Zr₃Cu₂ [I4/mmm], at 4 GPa
functional: DFT-HSE06
density of states within about 0.2 eV of the Fermi energy: 0.596 states/eV per atom

KIF₂ [P6₃/mmc], -1.5% biaxial strain in the (10-10) plane
functional: DFT-HSE06
frequency of the lowest Γ-point optical mode (negative values denote imaginary frequencies): -26.95 1/cm

Rb₂KInBr₄ [P2/m]
functional: DFT (LDA)
remark: doubtful: it includes the strain energy of another functional's geometry
heat of formation: -1.66 eV/atom

Hf₂InB₂ [Cmmm], on the lattice of Ti2InB2
functional: DFT-PBEsol
EPC constant λ: 0.288
electronic mean free path ℓ at 300 K: 12.74 nm

SnPt₃S₄Se₂Te₂ [P1]
functional: rVV10
K0: 46 GPa

Ta₂Nb₃Bi [Amm2]
functional: DFT-r2SCAN
density: 12.38 g/cm^3
⟨dNN⟩: 2.862 Å
a: 3.554 Å
lattice parameter b: 4.652 Å
c-axis length: 13.79 Å
mean separation ⟨d⟩ between niobium and its 8 closest neighbors: 2.905 Å

TaNbW₂Mo₈ [P-1]
functional: DFT-r2SCAN
a: 5.268 Å
lattice parameter b: 6.349 Å
c-axis length: 6.931 Å
density: 12.17 g/cm^3
⟨dNN⟩: 2.729 Å
shortest center-to-vertex distance in the Ta coordination polyhedron: 2.764 Å

Li₂Mg₂SbBi [P4mm]
functional: PET-OMat-S (machine-learned potential)
frequency of the lowest Γ-point optical mode (negative values denote imaginary frequencies): 42.12 1/cm